formula, system, method, remark, result
amorphous indium gallium zinc oxide with an atomic ratio of In:Ga:Zn = 2:1:1, "O atom (bonded to 3 In and 1 Zn; 3.08 Å from the defect) at an O vacancy (charge 0; the missing O was bonded to 3 In and 1 Zn; nearest metals Zn at 1.7 Å, In at 1.8 Å, In at 2.2 Å, In at 2.6 Å and Zn at 3.5 Å)", r2SCAN, such values missed their lab check; a learned potential made the glass, C_Q(¹⁷O) 1.64 MHz; ηQ 0.52
non-crystalline InGaZnO4, "O atom (bonded to 1 In and 2 Ga; 3.97 Å from the defect) at interstitial H (charge -1; as H on metal; nearest metals Zn at 1.7 Å, In at 1.9 Å, Zn at 2.6 Å, Zn at 3.4 Å and Ga at 3.4 Å)", HSE06 on r²SCAN geometries, such values missed their lab check; a learned potential made the glass; usually not the lowest form at this charge, C_Q(¹⁷O) 5.97 MHz
a-GaZnO (Ga:Zn = 5:1), "O atom (bonded to 2 Ga and 1 Zn at 1.86 to 1.92 Å), melt-quench model no. 2, without defects", r²SCAN with semicore states, such values missed their lab check; a learned potential made the glass, C_Q(¹⁷O) 4.86 MHz
amorphous indium gallium zinc oxide with an atomic ratio of In:Ga:Zn = 5:1:6, "O atom (bonded to 3 In and 1 Zn at 1.94 to 2.25 Å), melt-quench model no. 3, without defects", LAK on r²SCAN geometries, "such values missed their lab check; a learned potential made the glass; the sign means little, as η is near 1", C_Q(¹⁷O) -1.83 MHz
amorphous indium gallium zinc oxide with an atomic ratio of In:Ga:Zn = 2:1:3, "O atom (bonded to 2 In and 2 Zn; 3.07 Å from the defect) at interstitial H (charge +1; as a hydroxyl; nearest metals Zn at 2.3 Å, Zn at 2.3 Å, Zn at 2.7 Å, Zn at 2.7 Å and Ga at 2.8 Å)", r2SCAN, such values missed their lab check; a learned potential made the glass, C_Q(¹⁷O) 3.20 MHz; ηQ 0.19
a-InGaO (In:Ga = 3:1), "O atom (bonded to 2 In and 1 Ga; to 3 In and 1 Ga without the defect; 2.39 Å from the defect) at an O vacancy (charge 0; the missing O was bonded to 4 In; nearest metals In at 1.9 Å, In at 2.1 Å, In at 2.3 Å, In at 3.0 Å and Ga at 3.2 Å)", r2SCAN, such values missed their lab check; a learned potential made the glass; it may ionize in a larger cell, C_Q(¹⁷O) 4.23 MHz; ηQ 0.25
amorphous indium gallium zinc oxide with an atomic ratio of In:Ga:Zn = 2:2:1, "O atom (bonded to 2 In, 1 Ga and 1 Zn; 2.95 Å from the defect) at interstitial H (charge -1; as H on metal; nearest metals In at 1.7 Å, Ga at 2.5 Å, Ga at 2.6 Å, Ga at 3.3 Å and Ga at 3.3 Å)", HSE06 on r²SCAN geometries, such values missed their lab check; a learned potential made the glass; the structure isn't a minimum in HSE06; usually not the lowest form at this charge, C_Q(¹⁷O) -3.26 MHz
amorphous In-Zn oxide (In:Zn = 1:1), "O atom (neighbours Zn at 1.94 Å (which has 4 O), In at 2.05 Å (5 O), Zn at 2.16 Å (4 O), In at 2.23 Å (6 O); 2.89 Å from the defect) at an O vacancy holding one H (charge +1; as H on metal; the missing O was bonded to 1 In and 3 Zn; nearest metals Zn at 1.9 Å, Zn at 2.0 Å, Zn at 2.2 Å, In at 2.4 Å and Zn at 3.0 Å)", r2SCAN, such values missed their lab check; a learned potential made the glass, C_Q(¹⁷O) -3.74 MHz; ηQ 0.77
amorphous indium gallium zinc oxide with an atomic ratio of In:Ga:Zn = 1:1:2, "O atom (bonded to 2 In, 1 Ga and 1 Zn; to 2 In and 1 Ga without the defect; 2.84 Å from the defect) at an O vacancy holding two H (charge 0; as two H on metals; the missing O was bonded to 2 In and 2 Zn; nearest metals Zn at 1.8 Å, In at 2.2 Å, In at 2.4 Å, Zn at 3.0 Å and Ga at 3.4 Å)", HSE06 on r²SCAN geometries, such values missed their lab check; a learned potential made the glass, C_Q(¹⁷O) -1.92 MHz
amorphous indium gallium zinc oxide with an atomic ratio of In:Ga:Zn = 1:3:2, "O atom (bonded to 2 In and 1 Ga; 3.37 Å from the defect) at interstitial H (charge +1; as a hydroxyl; nearest metals Zn at 2.5 Å, In at 2.7 Å, Zn at 2.8 Å, Ga at 3.0 Å and Zn at 3.0 Å)", r2SCAN, such values missed their lab check; a learned potential made the glass, C_Q(¹⁷O) 5.36 MHz; ηQ 0.24
amorphous indium gallium zinc oxide with an atomic ratio of In:Ga:Zn = 1:2:1, "O atom (bonded to 1 In, 2 Ga and 1 Zn; 2.60 Å from the defect) at interstitial H (charge -1; as H on metal; nearest metals Zn at 1.7 Å, Ga at 1.9 Å, Ga at 2.5 Å, Ga at 2.8 Å and Zn at 3.1 Å)", HSE06 on r²SCAN geometries, such values missed their lab check; a learned potential made the glass; usually not the lowest form at this charge; includes a lasting rearrangement of the glass, C_Q(¹⁷O) 1.29 MHz
amorphous indium gallium zinc oxide with an atomic ratio of In:Ga:Zn = 3:1:1, "O atom (bonded to 1 In and 2 Ga; 3.01 Å from the defect) at interstitial H (charge +1; as a hydroxyl; nearest metals Ga at 2.4 Å, Zn at 2.7 Å, Zn at 2.8 Å, Zn at 2.9 Å and Ga at 3.0 Å)", LAK on r²SCAN geometries, such values missed their lab check; a learned potential made the glass, C_Q(¹⁷O) 5.39 MHz
a-InZnO (In:Zn = 1:3), "O atom (bonded to 2 In and 2 Zn; to 1 In and 3 Zn without the defect; 2.68 Å from the defect) at an O vacancy (charge +2; the missing O was bonded to 1 In and 3 Zn; nearest metals Zn at 2.1 Å, In at 2.2 Å, Zn at 2.3 Å, Zn at 2.4 Å and In at 3.4 Å)", r2SCAN, "such values missed their lab check; a learned potential made the glass; includes a lasting rearrangement of the glass; the sign means little, as η is near 1", C_Q(¹⁷O) 2.79 MHz; ηQ 0.93
amorphous indium gallium zinc oxide with an atomic ratio of In:Ga:Zn = 1:4:1, "O atom (of a hydroxyl; neighbours Ga at 1.94 Å (which has 5 O), In at 2.09 Å (5 O); H at 0.987 Å; 0.99 Å from the defect) at interstitial H (charge +1; as a hydroxyl; nearest metals Ga at 2.4 Å, Ga at 2.6 Å, In at 2.6 Å, Ga at 2.8 Å and Ga at 2.9 Å)", LAK on r²SCAN geometries, such values missed their lab check; a learned potential made the glass; includes a lasting rearrangement of the glass, C_Q(¹⁷O) 6.39 MHz; ηQ 0.41
a-GaZnO (Ga:Zn = 2:1), "O atom (bonded to 3 Ga at 1.84 to 1.87 Å), melt-quench model no. 1, without defects", HSE06 on r²SCAN geometries, such values missed their lab check; a learned potential made the glass, C_Q(¹⁷O) 6.07 MHz
amorphous indium gallium zinc oxide with an atomic ratio of In:Ga:Zn = 1:1:4, "O atom (bonded to 1 In, 1 Ga and 2 Zn; 3.60 Å from the defect) at interstitial H (charge +1; as a hydroxyl; nearest metals Zn at 2.5 Å, Zn at 2.5 Å, Zn at 2.6 Å, Zn at 2.7 Å and Ga at 3.2 Å)", LAK on r²SCAN geometries, such values missed their lab check; a learned potential made the glass, C_Q(¹⁷O) 3.33 MHz
a-InGaO (In:Ga = 1:2), "O atom (bonded to 1 In and 2 Ga at 1.86 to 2.14 Å), melt-quench model no. 2, without defects", r2SCAN, such values missed their lab check; a learned potential made the glass, C_Q(¹⁷O) 3.22 MHz; ηQ 0.20
amorphous In-Ga oxide (In:Ga = 2:1), "O atom (bonded to 3 In and 1 Ga; 3.35 Å from the defect) at an O vacancy (charge +2; the missing O was bonded to 3 In and 1 Ga; nearest metals In at 2.1 Å, Ga at 2.1 Å, In at 2.4 Å, In at 2.7 Å and Ga at 3.1 Å)", HSE06 on r²SCAN geometries, such values missed their lab check; a learned potential made the glass, C_Q(¹⁷O) -3.11 MHz
a-InGaO (In:Ga = 1:5), "O atom (bonded to 3 Ga; to 1 In and 2 Ga without the defect; 2.43 Å from the defect) at interstitial H (charge -1; as H on metal; nearest metals Ga at 1.7 Å, In at 2.0 Å, Ga at 3.1 Å, Ga at 3.2 Å and Ga at 3.2 Å)", HSE06 on r²SCAN geometries, such values missed their lab check; a learned potential made the glass; usually not the lowest form at this charge; includes a lasting rearrangement of the glass, C_Q(¹⁷O) 5.01 MHz
amorphous In-Ga-Zn oxide (In:Ga:Zn = 2:1:2), "O atom (bonded to 2 In, 1 Ga and 1 Zn at 1.95 to 2.14 Å), defect-free, quenched sample 4", HSE06 on r²SCAN geometries, "such values missed their lab check; a learned potential made the glass; the sign means little, as η is near 1", C_Q(¹⁷O) 1.37 MHz
a-InGaO (In:Ga = 1:1), "O atom (bonded to 1 In and 2 Ga; 3.85 Å from the defect) at an O vacancy (charge +2; the missing O was bonded to 1 In and 3 Ga; nearest metals In at 2.0 Å, Ga at 2.3 Å, Ga at 2.5 Å, Ga at 2.6 Å and Ga at 2.9 Å)", r2SCAN, such values missed their lab check; a learned potential made the glass, C_Q(¹⁷O) 4.28 MHz; ηQ 0.65
a-GaZnO (Ga:Zn = 1:2), "O atom (bonded to 1 Ga and 2 Zn at 1.86 to 1.93 Å), melt-quench model no. 2, without defects", HSE06 on r²SCAN geometries, such values missed their lab check; a learned potential made the glass, C_Q(¹⁷O) 3.90 MHz
a-GaZnO (Ga:Zn = 1:5), "O atom (neighbours Ga at 1.81 Å (which has 5 O), Ga at 1.83 Å (4 O), Zn at 1.92 Å (4 O); 3.01 Å from the defect) at an O vacancy holding one H (charge -1; as H on metal; the missing O was bonded to 2 Ga and 1 Zn; nearest metals Ga at 1.7 Å, Zn at 1.8 Å, Ga at 2.5 Å, Zn at 3.1 Å and Zn at 3.3 Å)", r2SCAN, "such values missed their lab check; a learned potential made the glass; metals trap two of the electrons, and in HSE06 such forms are almost never as stable as charge +1", C_Q(¹⁷O) 3.88 MHz; ηQ 0.47
amorphous indium gallium zinc oxide with an atomic ratio of In:Ga:Zn = 1:3:6, "O atom (bonded to 1 In, 1 Ga and 2 Zn; 3.47 Å from the defect) at an O vacancy holding one H (charge +1; as H on metal; the missing O was bonded to 2 In, 1 Ga and 1 Zn; nearest metals In at 1.8 Å, Zn at 2.2 Å, Ga at 2.2 Å, In at 2.5 Å and Zn at 3.4 Å)", LAK on r²SCAN geometries, such values missed their lab check; a learned potential made the glass; includes a lasting rearrangement of the glass, C_Q(¹⁷O) -2.43 MHz